zinc-blende CdTe [F-43m], Ag on Cd's site next to In on Cd's site, charge 0, atom: Ag with 4 Te at 2.78 to 2.82 Å, part of the defect by r²SCAN ΔSCF (remark: such values missed their lab check, which had only other elements) → Ag 3d binding energy minus that of silver substituting for cadmium in charge state -1 0.32 eV, Ag 3d initial-state CLS vs. Ag_Cd (q = -1) 0.33 eV, final-state contribution to the Ag 3d core-level shift relative to Ag on the Cd site in charge state -1 -0.01 eV